HISS run on Th3P4-type Hf₃N₄, +2.4% uniaxial strain parallel to [111] finished: CBM effective mass = 0.39 m₀
EV93 run on SiC in P3m1, +1% uniaxial strain parallel to [11̄00] finished: calculated direct gap Eg,dir = 2.987 eV; vs lab value: unstrained SiC (3C, F-43m): smallest direct gap = 5.8 eV (X5v-X1c critical point transition, assigned with band calculation, reflectivity)